Nb36O96SnSr5 [C2, no. 5] / DFT (r2SCAN) / magnetization M: 0.00 μB per atom
KTlO [C2/m] / hybrid DFT (HSE06) / calculated E_g: 1.87 eV
Ag8Br48Cs16SbSc7 [Fm-3m, no. 225] / HSEsol / magnetization M: 0.00 μB per atom
Hg2Te3Zn [Cc, no. 9] / a search for surface states (r²SCAN+rVV10) (remark: may differ on a face or cut of like energy) / calculated in-gap extent of unoccupied surface states below the bulk CBM: 0.00 eV / calculated extent of occupied surface states into the band gap: 0.00 eV / calculated portion of the bandgap spanned by surface states: 0.00 eV
AlOs3V2 [P-3m1, no. 164] / DFT (r2SCAN) / G: 157 GPa / Young's modulus: 400 GPa
Al7In24N32Sc [P1, no. 1] / r²SCANh / calculated E_g: 1.46 eV
CaLaSn2 [Amm2, no. 38] / DFT (r2SCAN) / E_surf for the lowest-energy termination of the most easily formed face: 0.68 J/m^2 / work function of the most stable termination of the lowest-energy surface: 3.59 eV
Ag4Li5 [I4/mmm, no. 139] / DFT (r2SCAN) / G: 14 GPa / Young's modulus: 37 GPa
(10-10)-oriented Sb3Sc5 surface [P63/mcm, no. 193] / r²SCAN+rVV10 / surface formation energy: 1.13 J/m^2
Rh2Pt [Pnma], (013) surface / DFT (r2SCAN) / surface formation energy: 2.04 J/m^2
orthorhombic perovskite barium hafnium sulfide, neutral point defect V_{S} / r²SCAN+rVV10 / change in total supercell magnetisation on introducing a vacancy: 0.00 μB
SbScZr2 [P42/mmc, no. 131] / r²SCAN+rVV10 / G: 42 GPa / Young's modulus: 111 GPa